First-principles data

r2SCAN-D4//ωB97X-D3(BJ) predicts that gaseous CI4 (name: tetraiodomethane) (remark: this method's mean absolute error is over its lab check's limit) has a VIE of 8.53 eV. LAK on r2SCAN geometries predicts that an In atom (with a share of the trapped electrons; neighbours O at 2.12, 2.16, 2.22 and 2.35 Å; nearest metal In at 2.86 Å; 1.89 Å from the defect) at an O vacancy (charge 0; the missing O was bonded to 3 In; nearest metals In at 1.5 Å, In at 1.9 Å, In at 2.9 Å, In at 3.5 Å and In at 3.7 Å) in In-Ga-Zn oxide (amorphous, 4:1:1 metal atomic ratio) (remark: such values missed their lab check, which had only other elements; a learned potential made the glass; the structure isn't a minimum in HSE06) has a ¹¹⁵In C_Q of 291 MHz and a quadrupolar asymmetry of 0.47. a mean-field microkinetic model on RPBE//rev-vdW-DF2 (worse than guessing on published processes) gives the thermal ALD recipe for NiSi₂ on silicon-terminated NiSi₂(111) with NiCl₂·TMEDA dosed before SiH₄ (doses: 10 Pa for 2 s then 100 Pa for 10 s, with 5 s purges, tmeda: tetramethylethylenediamine) (remark: this model missed its lab check; growth from the precursor alone may be false; the model has no sink for the precursor's carbon, so any that stays limits growth; some by-products' volatility is assumed; the precursor may be bound too weakly, as this method favours another spin; saturation is unsure, as dense layers rebuild the surface; no growth of NiSi2; that may be false, as this functional puts deposition too far uphill) a net Ni GPC at 100 °C of 0.00 atoms/nm² and a net Si GPC at 100 °C of 0.00 atoms/nm². LAK on r2SCAN geometries gives a Zn atom (bonded to 4 O; 3.11 Å from the defect) at an O vacancy holding two H (charge +2; as one H on metal and a hydroxyl; the missing O was bonded to 2 In and 2 Zn; nearest metals Zn at 1.7 Å, Zn at 1.9 Å, In at 2.9 Å, In at 3.4 Å and Ga at 3.5 Å) in amorphous InGaZnO₄ quenched at 270 K/ps (remark: such values missed their lab check; a learned potential made the glass; includes a lasting rearrangement of the glass) a QCC C_Q for Zn-67 of 32.7 MHz.